| crystal | case | theory | remark | electronic adsorption energy ΔE_ads, exothermic negative [eV] |
|---|---|---|---|---|
| CO on a Si(100)-(2×1) slab whose dimer atoms each carry one F | adsorbed without dissociation, 0.85/nm² | RPBE-D3//r2SCAN+rVV10 | not checked against measurements; at best metastable, as a reacted form is lower in r2SCAN+rVV10 | -0.16 |
| SiHMe3 adsorbed on α-cristobalite SiO2(101) with 2.4 OSiMe3 and 2.4 OH per nm² | adsorbed without dissociation, 0.61/nm² | ωB97M-V//r2SCAN+rVV10 | not checked against measurements; distant slab atoms move, so it may depend on the cell's size; one of several forms of this termination | -0.45 |
| Br2 adsorbed on amorphous Al2O3 with 7.2 OH per nm² | coverage 0.90 per nm², intact | RPBE-D3//r2SCAN+rVV10 | not checked against measurements; one small patch, and a learned potential made the glass; the surface is metastable, as it has a lower form; a bond of the surface opens | -0.91 |